HfB4O8 (C2/c); r2SCAN meta-GGA; net spin moment: 0.00 μB per atom
ScZr3C3O(102) surface (Amm2); r2SCAN meta-GGA; E_surf: 1.53 J/m^2
CsNbTe3 (P63/mmc); r2SCAN+rVV10; K0: 21 GPa
Li2ThI6 (P-31c); HSE06 hybrid DFT; computed smallest direct gap: 3.93 eV; computed fundamental gap including spin–orbit effects: 3.51 eV